r2SCAN meta-GGA run on LuFCl2 (C2/c) (remark: without LO-TO splitting) finished: highest-frequency Γ mode without LO–TO splitting = 483 cm⁻¹